DFT results

[DFT-HSE06] alpha-CaF₂, Y_Ca: dNN(Y–F) at q = 0 = 2.30 Å, Y off-site displacement, q = 0 = 0.14 Å